DFT results

crystal & space group & case & theory & remark & result \\
\hline
HgCdSeTe & Pmm2, #25 & Cl$_{Te}$ defect, Cl doping level: 25% & PBEsol & - & calculated E$_{gap}$ (HOMO-LUMO) 0.000 eV \\
(1 1 0)-oriented rock-salt magnesium monosulfide surface & - & d$_{slab}$ = 11.0 Å & HSE06@PBE & - & CBM depth below vacuum 3.00 eV \\
Pb$_4$S$_3$Se & R$\bar{3}$m, #166 & - & PBE & - & mean atomic volume 27.8 Å³/atom \\
Al3NPSb & Cm & neutral P interstitial, 36-atom cell, from the pure elements & SCAN & doubtful: it includes the strain energy of another functional's geometry & E$_f$ 1.21 eV \\